VNi12Ge3 in #123; r2SCAN meta-GGA (remark: metallic, and in good metals electrons carry most of the heat); bulk/shear modulus ratio 2.16; longitudinal speed of sound 6.22 km/s; speed of sound (transverse waves) 3.33 km/s; mean sound speed 3.72 km/s; Debye temperature 498 K; minimum lattice contribution to the thermal conductivity 1.5 W/mK
Y4C2BiS in P-6m2; r2SCAN meta-GGA; Y 4d PDOS per atom integrated over occupied states 1.9; C 2p PDOS per atom integrated over occupied states 3.4; DOS-weighted average of E − EF over occupied C 2p states -1.74 eV; Bi 6s PDOS per atom integrated over occupied states 1.7; DOS-weighted average of E − EF over occupied Bi 6s states -11.02 eV; Bi 6p PDOS per atom integrated over occupied states 3.5
K2CuNbSe4 in #70; r²SCAN+rVV10; modulus of rigidity 10.2 GPa; Young's modulus 26.7 GPa; lateral contraction ratio ν 0.31; density 4.02 g/cc; bulk modulus 21.4 GPa; universal anisotropy 2.1
Gd2Co3Zn14 in #166; r2SCAN meta-GGA; minimum cobalt–zinc bond distance d_min 2.52 Å; minimum gadolinium–zinc bond distance d_min 2.98 Å
ErCu4Ag in #216; r2SCAN meta-GGA; bulk modulus 124 GPa
Mg3Pd12Te in #123; r2SCAN meta-GGA; imaginary part of the interband dielectric function at 0.5 eV 94; imaginary part of the interband dielectric function at 0.75 eV 60; imaginary part of the interband dielectric function at 1 eV 39; imaginary part of the interband dielectric function at 1.25 eV 32; imaginary part of the interband dielectric function at 1.5 eV 28; imaginary part of the interband dielectric function at 2 eV 21
C22H18CdN8O8 in P-1; r²SCAN+rVV10; N 2p PDOS per atom integrated over occupied states 3.2; occupied N 2p band centre relative to the VBM -5.26 eV; H 1s PDOS per atom integrated over occupied states 0.7; occupied H 1s band centre relative to the VBM -6.10 eV
Cs2AgCmI6 in Fm-3m; r²SCAN+rVV10; total magnetization 0.00 μB per formula unit